First-principles data

HfSi2 [P6222]
functional: DFT (PBEsol)
formation energy from the elements: -0.60 eV atom⁻¹

Mg3Cd2HgS6 [Cm], V_S^× (site 3 of 6), 36-atom cell, from the pure elements
functional: DFT (PBEsol)
ΔEf: 3.56 eV

YScNb2Ge2 [P4mm], H_i^×, 24-atom cell, from the pure elements
functional: SCAN
remark: doubtful: it includes the strain energy of another functional's geometry
ΔEf: -0.87 eV

ZrVSe4 [P2/m], As_Se (next to 1 V and 2 Zr), 25% As
functional: HSE06+D3(BJ)
net magnetic moment of the simulation cell (spin only): 0.801 Bohr magnetons
largest local spin magnetic moment μ_spin: 1.222 Bohr magnetons

KNiRhCl6 [P312], Cl_i^×, 27-atom cell, from the pure elements
functional: TM
remark: doubtful: it includes the strain energy of another functional's geometry
ΔEf: 0.73 eV

TiPd7 [I4/mmm]
functional: MEAM (force field)
C44: 71.73 GPa
Poisson's ratio from the Hill-averaged bulk and shear moduli: 0.379
polycrystalline longitudinal sound velocity: 4.787 km s⁻¹
transverse acoustic velocity vT in polycrystalline form: 2.112 km s⁻¹
Debye characteristic temperature from elastic data: 289.1 K

TaPd2 [Immm], Ti_Pd, 1 in 18
functional: r2SCAN+rVV10
density of electronic states g(E) within roughly 0.4 eV on either side of the Fermi level: 0.638 states/eV per atom

LiTaCoAl [F-43m], V_Al^×, 32-atom cell
functional: PBEsol+DMFT
largest long-lived d-shell local moment in the paramagnetic state: 0.021 Bohr magnetons
largest unscreened (instantaneous) d-shell local moment: 1.323 Bohr magnetons

La4Pt3Au [Pmm2], La_i^×, 32-atom cell
functional: DFT (r2SCAN)
density of electronic states g(E) within roughly 0.4 eV on either side of the Fermi level: 0.731 states/eV per atom

K2NiF4-type Ca2SiO4(100) slab [I4/mmm], 5.3 Å film
functional: DFT (LDA)
remark: doubtful: it includes the strain energy of another functional's geometry
surface energy per unit area: 1.69 J/m²

AgZn2GaSe4 [Pm], Br_Se (next to 1 Ga and 3 Zn), 1 in 16
functional: hybrid DFT (HSE06)
calculated maximum gap around the Fermi energy: 0.311 eV
calculated gap between the highest occupied and lowest unoccupied levels: 0.000 eV

Pt7Ag4(001) slab [C2/m], 20.1 Å film
functional: DFT (r2SCAN)
electron work function: 5.46 eV

InGaMgO4 [R3m], H_i^×, 28-atom cell, from the pure elements
functional: DFT (PBEsol)
ΔEf: 1.32 eV

SrCo2Ga2 [I4/mmm], (100) surface, 8.3 Å film
functional: mBEEF
remark: doubtful
density of electronic states g(E) within roughly 0.2 eV on either side of the Fermi level: 0.523 states/eV per atom
near-EF spin polarization: -24.90 %

YCu3Ga2 [P63/mmc], (10-10) surface, 3.5 Å film
functional: DFT (PBEsol)
electron work function: 4.08 eV

RuIn2 [P4/mmm], Mg_In, 1 in 16
functional: vdW-DF3-opt2
remark: doubtful: it includes the strain energy of another functional's geometry
substitution energy E_sub: -0.21 eV

Ca2CrN3 [P-1], (100) surface, 14.1 Å film
functional: revTPSS
ionisation energy: 2.40 eV

W2MoVS8 [Imm2], As_S (site 3 of 4), 1 in 16
functional: optB88-vdW
density of electronic states g(E) within roughly 0.4 eV on either side of the Fermi level: 0.464 states/eV per atom

HfZr2C3 [I4/mmm], (110) surface, 9.3 Å film
functional: hybrid DFT (HSE06)
electron work function: 4.05 eV

Pt2CuIn [I4/mmm]
functional: DFT (PBEsol)
bulk elastic modulus: 198 GPa

RbAuCdS2 [Pcca], neutral Au-on-Cd antisite, 40-atom cell
functional: AM05
net magnetic moment of the simulation cell (spin only): 0.979 Bohr magnetons
largest local spin magnetic moment μ_spin: 0.262 Bohr magnetons

SrCaSn(110) slab [F-43m], 8.2 Å film
functional: hybrid DFT (HSE06)
electron affinity: 3.01 eV

Fe2IrAl3 [P4/mmm], (110) surface, 6.2 Å film
functional: DFT (PBEsol)
electron work function: 4.90 eV

La6RhTe2 [P-62m]
functional: hybrid DFT (HSE06)
remark: doubtful: it includes the strain energy of another functional's geometry
formation energy from the elements: -1.04 eV atom⁻¹